First-principles data

Within ωB97M-V/SMD//B3LYP-D4, F⁻-induced Si–N bond scission in Si(OH)3-NHSiF3 (a cluster representing silicon nitride) in water (3 further explicit waters, etchant at 1 mol/L, associative path) (remark: this method missed its lab check; ωB97M-V's Si-N barriers are far below those from measured etch rates) is found to have an effective activation Gibbs energy at 25 °C (maximum rise above the lowest preceding minimum, reactants included) of 67.9 kJ/mol, a log10 of the per-bond transition state theory rate in s⁻¹ at 25 °C in 1 M etchant of 0.9 and a log10 of the bimolecular Eyring rate constant per bond (L mol⁻¹ s⁻¹, 25 °C, dilute limit) of 0.9.
F⁻-induced Si–N bond scission in Si(NH2)(OH)2-NHSiH3 (a cluster representing silicon nitride) in water (3 further explicit waters, etchant at 1 mol/L, an alternative to the lowest path found, associative path) was studied in ωB97M-V/C-PCM//B3LYP-D4 (remark: this method missed its lab check; ωB97M-V's Si-N barriers are far below those from measured etch rates), where its effective activation Gibbs energy at 25 °C (maximum rise above the lowest preceding minimum, reactants included) equals 76.2 kJ/mol.
Si–C scission (cluster: Si(OSiH3)2(OH)-CH3, model for: low-k OSG, etchant: aq. HF2⁻) (3 further explicit waters, etchant at 1 mol/L, associative path) was studied in r2SCAN-D4/SMD//B3LYP-D4 (remark: this method missed its lab check), where its effective activation Gibbs energy at 25 °C (maximum rise above the lowest preceding minimum, reactants included) equals 144.9 kJ/mol and its log10 of the per-bond transition state theory rate in s⁻¹ at 25 °C in 1 M etchant equals -12.6.
Within PBE0-D3(BJ)/SMD//B3LYP-D4, acid attack by aqueous H3O⁺ on the silicon nitride model cluster Si(NH2)2F-NHSiH3 with hydrolysis of its Si–N bond (6 further explicit waters, etchant at 1 mol/L, an alternative to the lowest path found, associative path) (remark: this method missed its lab check; ωB97M-V's Si-N barriers are far below those from measured etch rates) is found to have an effective activation Gibbs energy at 25 °C (maximum rise above the lowest preceding minimum, reactants included) of 32.5 kJ/mol.
Within r2SCAN-D4/SMD//B3LYP-D4, the aqueous cleavage of the Si-Si bond of SiH2(OH)-Si(SiH3)(GeH3)2 (a cluster model of SiGe) by HF (3 further explicit waters, etchant at 1 mol/L, associative path) (remark: this method missed its lab check) is found to have an effective activation Gibbs energy at 25 °C (maximum rise above the lowest preceding minimum, reactants included) of 63.0 kJ/mol and a log10 of the per-bond transition state theory rate in s⁻¹ at 25 °C in 1 M etchant of 1.8.
the cleavage of the Ge-H bond in Ge(GeH3)3-H (Ge cluster model) by aqueous HF2⁻ (3 further explicit waters, etchant at 1 mol/L, direct path with no adduct) was studied in ωB97M-V/C-PCM//B3LYP-D4 (remark: this method missed its lab check; ωB97M-V's barriers for Ge and SiGe are far above those from measured etch rates), where its effective activation Gibbs energy at 25 °C (maximum rise above the lowest preceding minimum, reactants included) equals 141.4 kJ/mol and its log10 of the per-bond transition state theory rate in s⁻¹ at 25 °C in 1 M etchant equals -12.0.
Within ωB97M-V/SMD//B3LYP-D4, the aqueous cleavage of the Si-N bond of Si(OH)2-NH in the ring Si(OH)2NH(SiH2NH) (a cluster model of silicon nitride) by acid hydrolysis with H3O⁺ (3 further explicit waters, etchant at 1 mol/L, associative path) (remark: this method missed its lab check; ωB97M-V's Si-N barriers are far below those from measured etch rates) is found to have an effective activation Gibbs energy at 25 °C (maximum rise above the lowest preceding minimum, reactants included) of 5.6 kJ/mol and a log10 of the per-bond transition state theory rate in s⁻¹ at 25 °C in 1 M etchant of 11.8.
Within DLPNO-CCSD(T)/CBS//B3LYP-D4 plus ωB97M-V/SMD solvation, the hydrolytic cleavage in water of the silicon–chlorine bond on a halogen-etched silicon surface modeled as a SiH(SiH3)2–Cl cluster (3 further explicit waters, in pure water, an alternative to the lowest path found, direct path with no adduct) (remark: this method missed its lab check) is found to have an effective activation Gibbs energy at 25 °C (maximum rise above the lowest preceding minimum, reactants included) of 47.8 kJ/mol.
the cleavage of the Si–O bond in Si(CH3)3-OSi(OH)3 (a model cluster for a silylated oxide or low-k dielectric) by aqueous H2F3⁻ (3 further explicit waters, etchant at 1 mol/L, direct path with no adduct) was studied in ωB97M-V/C-PCM//B3LYP-D4 (remark: this method missed its lab check), where its effective activation Gibbs energy at 25 °C (maximum rise above the lowest preceding minimum, reactants included) equals 86.5 kJ/mol and its log10 of the per-bond transition state theory rate in s⁻¹ at 25 °C in 1 M etchant equals -2.4.
Within PBE0-D3(BJ)/SMD//B3LYP-D4, H3O⁺-assisted cleavage of the Ge–O bond by HF in water for the GeF3-OGe(OH)3 cluster model of GeO2 (3 further explicit waters, etchant at 1 mol/L, its parts already together, associative path) (remark: this method missed its lab check) is found to have an effective activation Gibbs energy at 25 °C (maximum rise above the lowest preceding minimum, reactants included) of 36.9 kJ/mol and a log10 of the per-bond transition state theory rate in s⁻¹ at 25 °C with 1 M preformed etchant complex of 6.3.
Within ωB97M-V/SMD//B3LYP-D4, Ga–As bond cleavage in Ga(OH)2(H2O)-AsH2 (a cluster model of GaAs) by HF2⁻ in aqueous solution (3 further explicit waters, etchant at 1 mol/L, a path on which the metal first binds the new group) (remark: this method missed its lab check; the metal has fewer neighbors than in many solids, so may react far more easily than its film; the metal may hold too few waters; ωB97M-V's barriers on metals are below measured ones) is found to have a Gibbs energy of activation at 25 °C taken as the largest increase from the reactants or any preceding minimum on or off the reaction path of 87.2 kJ/mol and a log10 of the per-bond transition state theory rate in s⁻¹ at 25 °C in 1 M etchant of -2.5.
the aqueous cleavage of the Si-O bond of Si(OSiH3)2(OH)-OSiH3 (a cluster model of SiO2) by HF with acetic acid (3 further explicit waters, etchant at 1 mol/L, its parts already together, an alternative to the lowest path found, associative path) was studied in PBE0-D3(BJ)/SMD//B3LYP-D4 (remark: this method missed its lab check), where its effective activation Gibbs energy at 25 °C (maximum rise above the lowest preceding minimum, reactants included) equals 54.5 kJ/mol.
Within r2SCAN-D4/SMD//B3LYP-D4, the aqueous cleavage of the Si-Cl bond of Si(OSiH3)2(OH)-Cl (a cluster model of SiO2 with leftover Cl) by HF (3 further explicit waters, etchant at 1 mol/L, associative path) (remark: this method missed its lab check) is found to have an effective activation Gibbs energy at 25 °C (maximum rise above the lowest preceding minimum, reactants included) of 40.5 kJ/mol and a log10 of the per-bond transition state theory rate in s⁻¹ at 25 °C in 1 M etchant of 5.7.
the aqueous oxidation of the Ga-As bond of Ga(OH)2(H2O)-AsH2 (a cluster model of GaAs) by Br2 (3 further explicit waters, etchant at 1 mol/L, multistep oxidation) was studied in ωB97M-V/SMD//B3LYP-D4 (remark: this method missed its lab check; rough, as its top isn't a saddle; the metal has fewer neighbors than in many solids, so may react far more easily than its film; the metal may hold too few waters; ωB97M-V's barriers on metals are below measured ones), where its effective activation Gibbs energy at 25 °C (maximum rise above the lowest preceding minimum, reactants included) equals 12.9 kJ/mol and its log10 of the per-bond transition state theory rate in s⁻¹ at 25 °C in 1 M etchant equals 10.5.
Within LC-ωPBE-D3(BJ)/SMD//B3LYP-D4, Si–O bond cleavage in the low-k organosilicate cluster model Si(CH3)(OH)2–OSiH3 by HF with H3PO4 in aqueous solution (3 further explicit waters, etchant at 1 mol/L, its parts already together, associative path) (remark: this method missed its lab check) is found to have an effective activation Gibbs energy at 25 °C (maximum rise above the lowest preceding minimum, reactants included) of 69.1 kJ/mol and a log10 of the per-bond transition state theory rate in s⁻¹ at 25 °C with 1 M preformed etchant complex of 0.7.
the aqueous cleavage of the Si-O bond of Si(C2H5)(OH)2-OSiH3 (a cluster model of a low-k film or a silane's monolayer) by OH⁻ (3 further explicit waters, etchant at 1 mol/L, associative path) was studied in r2SCAN-D4/SMD//B3LYP-D4 (remark: this method missed its lab check), where its effective activation Gibbs energy at 25 °C (maximum rise above the lowest preceding minimum, reactants included) equals 67.6 kJ/mol and its log10 of the per-bond transition state theory rate in s⁻¹ at 25 °C in 1 M etchant equals 1.0.